Computed values

Within rVV10, HfReS2Te2 (space group P3m1, no. 156) is found to have a formation energy from the elements of -0.50 eV/atom.
V2Ru2CoPt3 (space group Fmmm, no. 69) was studied in PBEsol (remark: doubtful: the cell and its end members may not have kept one structure), where its excess enthalpy over a mechanical mixture of P4/mmm VRuPt2 and P4/mmm VRuCo2 equals 0.155 meV atom⁻¹.
Ca3CdO4 (space group Pm-3m, no. 221) was studied in AFQMC, where its energy of cohesion equals 4.943 eV/atom.
BaSc3Al8 (space group P3m1, no. 156) was studied in HISS+SOC, where its N(E) within ~0.4 eV of E_F equals 0.453 states/eV per atom.
Within r2SCAN, Ga4AsBi3 (space group P-43m, no. 215) is found to have a unit cell dimension a of 6.181 angstrom, a density of 6.896 g/cm3 and a mean nearest-neighbor separation of 2.607 angstrom.
Within SCAN, SrAgPt2Sn (space group I-4m2, no. 119) is found to have a cell volume per atom of 21.6 Å³/atom.
Na3TaS4 (space group I-42m, no. 121) was studied in PBEsol, where its static ε_r equals 6.1.
TaNiGa (space group F-43m, no. 216) was studied in r2SCAN, where its formation energy from the elements equals -0.40 eV/atom.
Within BEEF-vdW, AuCuIn2S4 (space group I-4, no. 82) is found to have a cell volume per atom of 23.8 Å³/atom.
Within DD-RSH-CAM, CaOF (space group C2/m, no. 12) is found to have a computed smallest valence-to-conduction band gap at the same k-point of 9.554 eV.
Within r2SCAN, NbWSnP (space group Imm2, no. 44) is found to have an electron-phonon coupling constant λ of 0.193 and an electron mean free path λ (300 K) of 12.57 nm.
Within HSE06, Ti6IrBi (space group Pm-3, no. 200) (+0.5% (001) biaxial strain) is found to have a cell volume per atom of 16.9 Å³/atom.
B4 MgSe was studied in r2SCAN, where its minimum optical phonon frequency ω_min at the Γ point (imaginary modes negative) equals 60.29 1/cm, its ⟨ε_∞⟩ equals 4.235, its n_avg (long-wavelength limit, mean over directions) equals 2.058 and its optical anisotropy Δn (n_e − n_o) equals 0.023. Experimentally, MgSe (rock salt, Fm-3m) has a refractive index of 2.44 (at 589 nm). Experimentally, MgSe (rock-salt, Fm-3m) has an electronic permittivity of 5.95.
HfSe (space group P63/mmc, no. 194) was studied in PBEsol, where its basal-plane ρλ equals 23.84 10⁻¹⁶ Ω m², its ρ_0λ along c equals 27.39 10⁻¹⁶ Ω m² and its structural energy difference relative to the P-6m2 form equals 91.49 meV atom⁻¹.
Within PBEsol, Hg3Cd2Se5 (space group R3m, no. 160) (remark: without LO-TO splitting) is found to have an ω_max(Γ) of 186 1/cm.
Within PET-OMat-S (machine-learned potential), Ta3ZrTi2N6 (space group P4/mmm) (remark: without LO-TO splitting) is found to have an ω_max(Γ) of 611 1/cm.